When Zr₅Bi₃ (P6₃/mcm, #193) is calculated with r2SCAN meta-GGA, the Curie point is 89 K.
We ran r2SCAN+rVV10 on the 197Au Mössbauer spectrum of Rb₅AuSb₂ (R3̄m, #166) and found that its quadrupole splitting ΔEQ of Au is -5.40 mm/s, its gold electric field gradient (Vzz) is -50.9 ×10²¹ V/m² and its EFG asymmetry parameter η at the Au site is 0.00.
We ran r2SCAN+rVV10 on BSeF (P3m1, #156) (at T = 300 K) and found that its median vg of heat-carrying phonons along the direction of lowest κ is 1.1 km s⁻¹.
We ran r2SCAN meta-GGA on NiPtCu₂ (C2/m, #12) and found that its average spin moment ms per Ni site including the moments it induces is 0.33 μ_B.
We ran r2SCAN meta-GGA on Mn2Pd2PtAu2 (C2/m) and found that its platinum electric field gradient (Vzz) is 12.1 ×10²¹ V/m², its EFG asymmetry parameter η at the Pt site is 0.71, its gold electric field gradient (Vzz) is 4.32 ×10²¹ V/m² and its EFG asymmetry parameter η at the Au site is 0.73.
When the cubic PbS(111)/rhombohedral ZnGeO₃(0001) interface is calculated with r2SCAN+rVV10 with HSE06 band edges, the ΔEc (PbS relative to ZnGeO₃) is -1.25 eV.
We ran r2SCAN+rVV10 on KHg₂AlSe₄ (I222, #23) and found that its Hg quadrupolar coupling constant CQ (absolute value) is 551 MHz and its highest nuclear quadrupole resonance frequency of mercury is 277 MHz.
When Rb₄Au₂BiP (Amm2, #38) is calculated with r2SCAN+rVV10, the gold electric field gradient (Vzz) is -51.1 ×10²¹ V/m², the EFG asymmetry parameter η at the Au site is 0.05, the Au quadrupolar coupling constant CQ (absolute value) is 675 MHz and the highest nuclear quadrupole resonance frequency of gold is 338 MHz.
When the 197Au Mössbauer spectrum of Sr6PtAu2 (P21/c) is calculated with r2SCAN meta-GGA, the quadrupole splitting ΔEQ of Au is -0.89 mm/s, the gold electric field gradient (Vzz) is -8.11 ×10²¹ V/m² and the EFG asymmetry parameter η at the Au site is 0.49.
We ran HSE06 with spin–orbit coupling on beta-lanthanum disulfide and found that its σaa/τ at zero doping and T = 600 K is 3.3e-05 ×10¹⁸ per Ω m s, its b-axis electrical conductivity per relaxation time σ/τ of the undoped material at 600 K is 1.2e-05 ×10¹⁸ per Ω m s and its intrinsic σ/τ along c at 600 K is 2.6e-05 ×10¹⁸ per Ω m s.
We ran HSE06 with spin–orbit coupling on p-type carriers in Zn₃(AsO₄)₂·4H₂O (P1̄, #2) (remark: The holes are so heavy that they may hop rather than move in bands, which the calculation assumes) and found that its peak relaxation-time-normalized power factor at 300 K is 12 ×10¹⁰ W/(m K² s), its peak relaxation-time-normalized power factor at 600 K is 14 ×10¹⁰ W/(m K² s) and its peak relaxation-time-normalized power factor at 900 K is 14 ×10¹⁰ W/(m K² s).
We ran r2SCAN with spin–orbit coupling on mobile electrons in CaS₃O₁₀ (P2₁/c, #14) and found that its absolute Seebeck coefficient S(T = 600 K) at doping level N = 1e+21 cm⁻³ is -44 uV/K.
When Mo2Te3Se (P3m1) is calculated with HSE06 with spin–orbit coupling, the intrinsic S at T = 600 K (DOS scattering model) is -442 uV/K and the intrinsic S at T = 900 K (DOS scattering model) is -204 uV/K.
When NiAs-type lanthanum monoiodide is calculated with r2SCAN+rVV10, the total magnetic moment per atom is 0.0 μ_B/atom.
We ran r2SCAN meta-GGA on Ni₄AuGa₃ (P4/mmm, #123) and found that its Au quadrupolar coupling constant CQ (absolute value) is 127 MHz and its highest nuclear quadrupole resonance frequency of gold is 63.3 MHz.
When CaNiN (calcium nickel nitride) (P4/mmm, #123) is calculated with r2SCAN meta-GGA, the bulk-to-shear modulus ratio is 1.79, the longitudinal acoustic velocity is 6.72 km s⁻¹, the speed of sound (transverse waves) is 3.80 km s⁻¹, the average speed of sound is 4.23 km s⁻¹, the Debye temperature θD is 512 K and the lower limit of lattice thermal conductivity is 1.3 W/(m K).
We ran r2SCAN meta-GGA on CrNi6Au (P4/mmm) and found that its Au quadrupolar coupling constant CQ (absolute value) is 26.2 MHz and its highest nuclear quadrupole resonance frequency of gold is 13.1 MHz.
We ran r2SCAN with HSE06 band edges on the Na/Ga₂AsSb(001) interface (remark: this method failed a lab check: a barrier's change between two contacts on one III–V crystal; this method failed a lab check: a barrier's change between two nitrides or other such compounds on Si or Ge) and found that its n-type Schottky barrier is 0.04 eV.
We ran r2SCAN+rVV10 on hexagonal CaAgAs(101̄0) on top of hexagonal CdS(0001)A and found that its interfacial work of separation is 1.30 J/m², its shortest interatomic distance across the interface is 2.79 Å and its dipole potential step across the interface is -1.30 eV.
We ran r2SCAN+rVV10 with HSE06 band edges on Rb-site Tb in RbTi₂Br₉ (P2/c, #13) (equilibrated with the crystal's decomposition phases) (remark: further charges may be stable) and found that its charge-state 0 formation energy (EF at the VB maximum) is 1.43 eV.
When Y2Ru3Al (P63/mmc) is calculated with r2SCAN with spin–orbit coupling, the orbital contribution to the Ru magnetic moment with spins oriented along the c axis is 0.054 μ_B, the orbital contribution to the Al magnetic moment with spins oriented along the c axis is -0.001 μ_B, the m_orb(Y) for M ∥ a is -0.011 μ_B, the m_orb(Ru) for M ∥ a is 0.052 μ_B and the m_orb(Al) for M ∥ a is -0.004 μ_B.
We ran r2SCAN with spin–orbit coupling on TlMnCl₃ (thallium manganese chloride) (Pnma, #62) and found that its m_orb(Mn) for M ∥ b is 0.005 μ_B and its m_orb(Mn) for M ∥ a is 0.005 μ_B.
We ran r2SCAN with HSE06 band edges on the Y₃Au₂/InP(100) interface (remark: this method failed its lab check) and found that its n-type Schottky barrier is -0.28 eV and its p-type Schottky barrier is 1.62 eV.
When Cu₂HgSnTe₂Se₂ (C2, #5) is calculated with r2SCAN+rVV10, the mercury electric field gradient (Vzz) is -3.91 ×10²¹ V/m² and the EFG asymmetry parameter η at the Hg site is 0.58.
When LaGaTiO5 (C2/c) is calculated with r2SCAN meta-GGA, the polaron effective mass m*p (electron) is 4.0 m_0 and the m_pol (holes) is 9.6 m_0.
When C₅H₁₁Cl₂NO₂PtS (P1, #1) is calculated with r2SCAN+rVV10 shifted to the HSE06 gap, the direct-transition absorption onset at α = 10 × 10⁴ cm⁻¹ is 5.62 eV.
When a vacant As site in SrZn₂(AsO₄)₂ (P2₁/c, #14) (Wyckoff position 4e at (0.45, 0.7, 0.06)) is calculated with HSE06 hybrid DFT (remark: further charges may be stable), the charge-state transition level (+2/+3) referenced to the VBM is 1.14 eV and the charge-state transition level (+2/+3) under the CBM is 3.94 eV.
When K3Cu2CrCl9 (P-3m1) is calculated with HSE06 hybrid DFT, the calculated electronic band gap is 0.4 eV.
When Ir₄PtAl₅ (P4/mmm, #123) is calculated with r2SCAN meta-GGA, the platinum electric field gradient (Vzz) is 2.70 ×10²¹ V/m² and the EFG asymmetry parameter η at the Pt site is 0.00.
We ran r2SCAN with spin–orbit coupling on FeNi₂ (I4₁/amd, #141) and found that its anisotropy constant K is -0.24 MJ/m³ and its magnetic anisotropy ΔE is -0.017 meV per magnetic atom.
When the 197Au Mössbauer spectrum of Pt₄Cu₁₅Au (P4/mmm, #123) is calculated with r2SCAN meta-GGA, the quadrupole splitting ΔEQ of Au is -0.02 mm/s.
When Ba₂V₄Te₃O₁₈ (C2/c, #15) (r2SCAN-optimized structure) is calculated with G₀W₀@r2SCAN, the calculated electronic band gap is 4.7 eV.